[r2SCAN] In-Ga-Zn oxide (amorphous, 2:1:1 metal atomic ratio), O atom (bonded to 3 In and 1 Ga; 2.71 Å from the defect) at an O vacancy (charge +2; the missing O was bonded to 3 In and 1 Zn; nearest metals In at 2.2 Å, In at 2.4 Å, In at 2.4 Å, Zn at 2.9 Å and Ga at 3.5 Å) (remark: such values missed their lab check; a learned potential made the glass; includes a lasting rearrangement of the glass): C_Q (e²qQ/h) of ¹⁷O = 2.03 MHz, electric field gradient asymmetry parameter = 0.36
[LAK on r2SCAN geometries] amorphous InGaO_x (In/Ga = 2/1), O atom (bonded to 2 In and 1 Ga; 2.84 Å from the defect) at interstitial H (charge -1; as a hydroxyl; nearest metals Ga at 2.5 Å, In at 2.6 Å, In at 2.7 Å, Ga at 2.8 Å and In at 3.5 Å) (remark: such values missed their lab check; a learned potential made the glass; it may ionize in a larger cell; metals trap two of the electrons, and in HSE06 such forms are almost never as stable as charge +1): C_Q (e²qQ/h) of ¹⁷O = 4.65 MHz
[LAK on r2SCAN geometries] InGaZnO4 with an amorphous structure, O atom (bonded to 2 In and 1 Zn; 2.93 Å from the defect) at interstitial H (charge -1; as H on metal; nearest metals Zn at 1.6 Å, In at 1.9 Å, Zn at 2.5 Å, Ga at 3.5 Å and Ga at 3.5 Å) (remark: such values missed their lab check; a learned potential made the glass; usually not the lowest form at this charge): C_Q (e²qQ/h) of ¹⁷O = 4.81 MHz
[r2SCAN] amorphous InGaO_x (In/Ga = 1/1), O atom (bonded to 4 In; 2.99 Å from the defect) at interstitial H (charge +1; as a hydroxyl; nearest metals In at 2.7 Å, In at 2.7 Å, In at 2.8 Å, Ga at 3.0 Å and Ga at 3.4 Å) (remark: such values missed their lab check; a learned potential made the glass): C_Q (e²qQ/h) of ¹⁷O = 1.66 MHz, electric field gradient asymmetry parameter = 0.73
[HSE06 on r2SCAN geometries] amorphous GaZnO_x (Ga/Zn = 5/1), O atom (bonded to 3 Ga; 2.72 Å from the defect) at an O vacancy holding two H (charge 0; as two H on metals; the missing O was bonded to 3 Ga; nearest metals Ga at 1.7 Å, Ga at 1.9 Å, Ga at 2.1 Å, Zn at 2.9 Å and Ga at 3.0 Å) (remark: such values missed their lab check; a learned potential made the glass): C_Q (e²qQ/h) of ¹⁷O = 4.35 MHz
[LAK on r2SCAN geometries] amorphous In-Ga oxide (In:Ga = 1:2), O atom (bonded to 1 In and 2 Ga; 3.47 Å from the defect) at interstitial H (charge -1; as a hydroxyl; nearest metals Ga at 2.4 Å, Ga at 2.6 Å, In at 2.7 Å, Ga at 2.9 Å and In at 2.9 Å) (remark: such values missed their lab check; a learned potential made the glass; metals trap two of the electrons, and in HSE06 such forms are almost never as stable as charge +1; includes a lasting rearrangement of the glass): C_Q (e²qQ/h) of ¹⁷O = 5.83 MHz
[HSE06 on r2SCAN geometries] In-Ga-Zn oxide (amorphous, 2:3:1 metal atomic ratio), O atom (bonded to 1 In, 2 Ga and 1 Zn at 1.88 to 2.32 Å), quenched structure 8, no defects (remark: such values missed their lab check; a learned potential made the glass): C_Q (e²qQ/h) of ¹⁷O = 2.41 MHz
[r2SCAN] In-Ga-Zn oxide (amorphous, 1:3:6 metal atomic ratio), O atom (of a hydroxyl; neighbours Zn at 1.96 Å (which has 4 O), In at 2.03 Å (4 O); H at 0.993 Å; 0.99 Å from the defect) at interstitial H (charge +1; as a hydroxyl; nearest metals Zn at 2.5 Å, Ga at 2.7 Å, In at 2.8 Å, Zn at 3.0 Å and Zn at 3.1 Å) (remark: such values missed their lab check; a learned potential made the glass): C_Q (e²qQ/h) of ¹⁷O = 6.93 MHz, electric field gradient asymmetry parameter = 0.71
[LAK on r2SCAN geometries] amorphous Ga-Zn oxide (Ga:Zn = 1:2), O atom (bonded to 1 Ga and 3 Zn; 3.30 Å from the defect) at an O vacancy holding one H (charge +1; as H on metal; the missing O was bonded to 2 Ga and 1 Zn; nearest metals Zn at 1.9 Å, Ga at 2.0 Å, Ga at 2.4 Å, Zn at 3.2 Å and Ga at 3.3 Å) (remark: such values missed their lab check; a learned potential made the glass): C_Q (e²qQ/h) of ¹⁷O = 1.86 MHz
[HSE06 on r2SCAN geometries] amorphous GaZnO_x (Ga/Zn = 1/1), O atom (bonded to 1 Ga and 2 Zn at 1.80 to 1.96 Å), quenched structure 4, no defects (remark: such values missed their lab check; a learned potential made the glass): C_Q (e²qQ/h) of ¹⁷O = 5.57 MHz
[HSE06 on r2SCAN geometries] amorphous In-Ga-Zn oxide (In:Ga:Zn = 3:2:1), O atom (bonded to 2 In, 1 Ga and 1 Zn; to 3 In and 1 Ga without the defect; 2.61 Å from the defect) at an O vacancy with one H 6.8 Å away (charge +1; as H on metal; the missing O was bonded to 2 In, 1 Ga and 1 Zn; the metals nearest to the vacant site are Zn at 1.9 Å, In at 1.9 Å, Ga at 2.3 Å, In at 2.5 Å and In at 3.4 Å) (remark: such values missed their lab check; a learned potential made the glass; includes a lasting rearrangement of the glass; the sign means little, as η is near 1): C_Q (e²qQ/h) of ¹⁷O = -3.49 MHz
[r2SCAN] amorphous In-Zn oxide (In:Zn = 2:1), O atom (bonded to 3 In and 1 Zn at 2.11 to 2.27 Å), defect-free, quenched sample 5 (remark: such values missed their lab check; a learned potential made the glass): C_Q (e²qQ/h) of ¹⁷O = 3.37 MHz, electric field gradient asymmetry parameter = 0.46
[HSE06 on r2SCAN geometries] amorphous Ga-Zn oxide (Ga:Zn = 2:1), O atom (bonded to 2 Ga and 1 Zn at 1.83 to 1.98 Å), defect-free, quenched sample 3 (remark: such values missed their lab check; a learned potential made the glass): C_Q (e²qQ/h) of ¹⁷O = 5.98 MHz
[r2SCAN] In2O3 with an amorphous structure, O atom (of a hydroxyl; neighbours In at 2.11 Å (which has 6 O), In at 2.20 Å (6 O), In at 2.33 Å (6 O); H at 0.974 Å; 0.97 Å from the defect) at interstitial H (charge +1; as a hydroxyl; nearest metals In at 2.5 Å, In at 2.6 Å, In at 2.6 Å, In at 3.0 Å and In at 3.4 Å) (remark: such values missed their lab check; a learned potential made the glass): C_Q (e²qQ/h) of ¹⁷O = -5.83 MHz, electric field gradient asymmetry parameter = 0.36
[LAK on r2SCAN geometries] amorphous GaZnO_x (Ga/Zn = 1/5), O atom (bonded to 2 Ga and 1 Zn; 3.64 Å from the defect) at interstitial H (charge -1; as H on metal; nearest metals Zn at 1.6 Å, Zn at 1.7 Å, Ga at 3.3 Å, Zn at 3.4 Å and Zn at 3.5 Å) (remark: such values missed their lab check; a learned potential made the glass; usually not the lowest form at this charge; includes a lasting rearrangement of the glass; the sign means little, as η is near 1): C_Q (e²qQ/h) of ¹⁷O = -5.00 MHz
[LAK on r2SCAN geometries] In-Ga-Zn oxide (amorphous, 3:1:2 metal atomic ratio), O atom (bonded to 3 In and 1 Zn; 3.29 Å from the defect) at interstitial H (charge +1; as a hydroxyl; nearest metals Zn at 2.5 Å, In at 2.5 Å, In at 2.8 Å, In at 2.9 Å and Ga at 2.9 Å) (remark: such values missed their lab check; a learned potential made the glass): C_Q (e²qQ/h) of ¹⁷O = -3.24 MHz